ordered Sn₀.₅Si₀.₂₅Ge₀.₂₅O₂ [#71] | DFT-LDA | density 6.402 g/cc | mean NN distance 1.846 Å | lattice parameter a 5.969 Å | b-axis lattice constant 6.306 Å | length of lattice vector c 6.424 Å | Si–neighbour distance averaged over the 6 closest atoms 1.815 Å
ordered Ba₀.₅Sr₀.₅TiO₃ [#225] | DFT (PBEsol) | density 5.675 g/cc | mean NN distance 2.131 Å | lattice parameter a 7.871 Å | Sr–neighbour distance averaged over the 12 closest atoms 2.783 Å | Ba–neighbour distance averaged over the 12 closest atoms 2.783 Å
Na₂LiSb [#186] | DFT (PBEsol) | density 2.815 g/cc | mean NN distance 2.917 Å | lattice parameter a 5.189 Å | length of lattice vector c 8.839 Å | Na–neighbour distance averaged over the 9 closest atoms 3.255 Å | Li–neighbour distance averaged over the 9 closest atoms 3.203 Å
Ba₂TiNbO₆ [#225] | DFT (PBEsol) | density 6.488 g/cc | mean NN distance 2.177 Å | lattice parameter a 8.060 Å | Ba–neighbour distance averaged over the 12 closest atoms 2.850 Å
ZrSnGe₂O₈ [#2] | DFT (PBEsol) | density 6.665 g/cc | mean NN distance 1.913 Å | lattice parameter a 4.926 Å | b-axis lattice constant 4.939 Å | length of lattice vector c 4.979 Å | Sn–neighbour distance averaged over the 6 closest atoms 2.088 Å
W2Cr2P3N [P3m1] | DFT (PBE) | density 9.485 g/cc | mean NN distance 2.306 Å | lattice parameter a 3.085 Å | length of lattice vector c 12.29 Å | N–neighbour distance averaged over the 6 closest atoms 2.147 Å | P–neighbour distance averaged over the 6 closest atoms 2.429 Å
Hf₃SnO₈ [#121] | DFT (PBE) | density 9.377 g/cc | mean NN distance 2.046 Å | lattice parameter a 5.109 Å | length of lattice vector c 10.62 Å | Hf–neighbour distance averaged over the 4 closest atoms 2.095 Å | Sn–neighbour distance averaged over the 4 closest atoms 1.997 Å
In4N3Br2Cl [Cm] | DFT (PBEsol) | density 5.342 g/cc | mean NN distance 2.246 Å | lattice parameter a 14.48 Å | b-axis lattice constant 3.798 Å | length of lattice vector c 8.122 Å | cell angle beta (conventional cell) 104.2 deg
titanium ditelluride [#12] | PBE+D3(BJ) | density 6.677 g/cc | mean NN distance 2.747 Å | Ti–neighbour distance averaged over the 6 closest atoms 2.748 Å [expt.: TiTe2 (P-3m1): density = 6.28 g/cm³]
ordered NbWS₂.₅Te₀.₅Se [#6] | r2SCAN+D3(BJ) | density 6.779 g/cc | mean NN distance 2.477 Å | lattice parameter a 5.730 Å | b-axis lattice constant 3.257 Å | length of lattice vector c 13.12 Å | cell angle beta (conventional cell) 90.55 deg
PtAuSn₆Ge₂ [#1] | DFT (PBEsol) | density 9.170 g/cc | mean NN distance 2.724 Å | lattice parameter a 6.298 Å | b-axis lattice constant 6.386 Å | length of lattice vector c 6.446 Å | Sn–neighbour distance averaged over the 4 closest atoms 2.893 Å
MgZnO2 [P-4m2] | DFT (PBE) | density 4.125 g/cc | mean NN distance 1.991 Å | Zn–neighbour distance averaged over the 4 closest atoms 2.007 Å | Mg–neighbour distance averaged over the 4 closest atoms 1.986 Å
gallium trihydride [#227] | DFT (PBEsol) | density 2.479 g/cc | mean NN distance 1.738 Å | lattice parameter a 9.203 Å | Ga–neighbour distance averaged over the 6 closest atoms 1.738 Å
ordered ZnSe₀.₇₅S₀.₂₅ [#215] | DFT-LDA | density 5.268 g/cc | mean NN distance 2.354 Å | lattice parameter a 5.509 Å | S–neighbour distance averaged over the 4 closest atoms 2.322 Å | Se–neighbour distance averaged over the 4 closest atoms 2.408 Å
ordered Hf₀.₂₅Zr₀.₂₅Ti₀.₅O₂ [#21] | DFT (PBEsol) | density 5.389 g/cc | mean NN distance 1.979 Å | lattice parameter a 5.491 Å | b-axis lattice constant 10.09 Å | length of lattice vector c 5.492 Å | Ti–neighbour distance averaged over the 6 closest atoms 1.973 Å
HfGeZr₂O₈ [#111] | DFT (PBE) | density 7.061 g/cc | mean NN distance 1.977 Å | lattice parameter a 5.090 Å | length of lattice vector c 5.097 Å | Hf–neighbour distance averaged over the 4 closest atoms 2.099 Å | Ge–neighbour distance averaged over the 4 closest atoms 1.806 Å
CdHg₂Zn₃Se₃Te₃ [#157] | DFT (PBEsol) | density 6.516 g/cc | mean NN distance 2.591 Å | lattice parameter a 7.399 Å | length of lattice vector c 7.146 Å | Hg–neighbour distance averaged over the 4 closest atoms 2.728 Å | Cd–neighbour distance averaged over the 4 closest atoms 2.713 Å
ordered Mg₀.₂₅Cd₀.₅Zn₀.₂₅Te₀.₇₅Se₀.₂₅ [#1] | DFT (PBEsol) | density 5.263 g/cc | mean NN distance 2.591 Å | lattice parameter a 6.258 Å | b-axis lattice constant 6.259 Å | length of lattice vector c 7.634 Å | Te–neighbour distance averaged over the 4 closest atoms 2.754 Å
Hg4ZnCdTe6 [C2] | DFT (PBE) | density 7.441 g/cc | mean NN distance 2.726 Å | lattice parameter a 21.68 Å | length of lattice vector c 7.721 Å | cell angle beta (conventional cell) 106.9 deg | Zn–neighbour distance averaged over the 4 closest atoms 2.714 Å
ordered In₀.₆Al₀.₂Ga₀.₂As₀.₂Sb₀.₈ [#8] | DFT (PBE) | density 5.159 g/cc | mean NN distance 2.687 Å | lattice parameter a 14.97 Å | b-axis lattice constant 4.507 Å | length of lattice vector c 11.04 Å | cell angle beta (conventional cell) 119.9 deg
ordered K₀.₅Rb₁.₅FCl [#6] | DFT (PBE) | density 2.603 g/cc | mean NN distance 2.803 Å | lattice parameter a 6.189 Å | b-axis lattice constant 6.319 Å | length of lattice vector c 6.597 Å | cell angle beta (conventional cell) 90.16 deg
TaNbV2O8 [P-1] | DFT (PBE) | density 6.214 g/cc | mean NN distance 1.997 Å | lattice parameter a 4.744 Å | b-axis lattice constant 5.595 Å | length of lattice vector c 5.611 Å | Nb–neighbour distance averaged over the 6 closest atoms 2.003 Å
MgZn3F8 [Immm] | DFT (PBEsol) | density 4.492 g/cc | mean NN distance 2.007 Å | lattice parameter a 6.238 Å | b-axis lattice constant 6.637 Å | length of lattice vector c 6.650 Å | Zn–neighbour distance averaged over the 6 closest atoms 2.038 Å
ordered Sb₂Se₀.₅STe₁.₅ [#8] | DFT (PBEsol) | density 5.999 g/cc | mean NN distance 2.824 Å | lattice parameter a 19.39 Å | b-axis lattice constant 4.101 Å | length of lattice vector c 7.101 Å | cell angle beta (conventional cell) 96.65 deg